Q: What does DFT-r2SCAN give for a neutral Pd-on-Mg antisite (8-fold site) in Mg3ZrPd4 [P4/mmm] (32-atom cell)?
A: The density of states within about 0.4 eV of the Fermi level is 0.497 states/eV per atom.

Q: What does DFT-HSE06 give for HfTi3P2 [I4mm]?
A: The density of states within about 0.4 eV of the Fermi level is 0.419 states/eV per atom.

Task: estimate the DFT-r2SCAN result for a Ru-for-Co substitution in intermetallic TiMnCo4 [F-43m, cubic] (1 in 16) (remark: doubtful).
Answer: density of states within about 0.4 eV of the Fermi level 0.860 states/eV per atom, spin polarisation near the Fermi level -52.82 %, net spin moment of the cell 36.73 μB and largest spin moment on one atom 3.806 μB

Task: estimate the BEEF-vdW result for a neutral vanadium-on-Zr antisite defect in intermetallic Zr2V3Pt [P63/mmc, hexagonal] (36-atom cell).
Answer: density of states within about 0.4 eV of the Fermi level 1.093 states/eV per atom

Task: estimate the DFT-HSE06 result for a neutral Ga-on-Al antisite defect (site 2 of 2) in Ga2Al2AsSb3 [P3m1, trigonal] (32-atom cell).
Answer: density of states within about 0.4 eV of the Fermi level 0.030 states/eV per atom

Q: What does DFT-HSE06 give for LaRuRhAs2 (lanthanum ruthenium rhodium arsenide) [I-4m2, tetragonal]?
A: The density of states within about 0.4 eV of the Fermi level is 0.378 states/eV per atom.

Q: What does DFT (LDA) give for a neutral Ni-on-Si antisite defect in Ca3Ni4Si4 (calcium nickel silicide) [I-43m, cubic] (33-atom cell) (remark: doubtful: the average over energy may be far from the value at the Fermi level itself, and can even change the other way)?
A: The density of states within about 0.4 eV of the Fermi level is 0.605 states/eV per atom.

Q: What does TM give for SrRh6As4 (strontium rhodium arsenide) [P-6m2, hexagonal]?
A: The density of states within about 0.4 eV of the Fermi level is 0.481 states/eV per atom.

Task: estimate the DFT-HSE06 result for a Pb-for-Sb substitution in Hf4SbAs2P [P-6m2, hexagonal] (1 in 4).
Answer: density of states within about 0.4 eV of the Fermi level 0.248 states/eV per atom

Q: What does DFT-PBEsol give for a Nb-for-Ta substitution in intermetallic TaMn2Ga [Fm-3m, cubic] (1 in 8)?
A: The density of states within about 0.4 eV of the Fermi level is 0.768 states/eV per atom, the spin polarisation near the Fermi level is -74.16 %, the net spin moment of the cell is 15.74 μB and the largest spin moment on one atom is 1.158 μB.

Q: What does DFT-PBEsol give for Sb substituting for W in W [Im-3m] (1 in 32)?
A: The density of states within about 0.4 eV of the Fermi level is 0.500 states/eV per atom.

Q: What does DFT-r2SCAN give for intermetallic MnFePt2Ni4 [C2/m, monoclinic]?
A: The density of states within about 0.4 eV of the Fermi level is 0.859 states/eV per atom, the spin polarisation near the Fermi level is -56.60 % and the largest spin moment on one atom is 3.709 μB.

Task: estimate the SG4 result for an In-for-Mg substitution in intermetallic MgYCu [Pbcm, orthorhombic] (1 in 8).
Answer: density of states within about 0.4 eV of the Fermi level 0.694 states/eV per atom

Q: What does BEEF-vdW give for Zr2GeAsTe2 [P-4m2, tetragonal]?
A: The density of states within about 0.4 eV of the Fermi level is 0.364 states/eV per atom.

Task: estimate the DFT-HSE06 result for a neutral Ta-on-Ti antisite (site 2 of 2) in Ti2Nb3Ta2C7 [Cm] (42-atom cell).
Answer: density of states within about 0.4 eV of the Fermi level 0.270 states/eV per atom

Q: What does AM05 give for Sc5TeSe5 [P-1]?
A: The density of states within about 0.4 eV of the Fermi level is 0.485 states/eV per atom.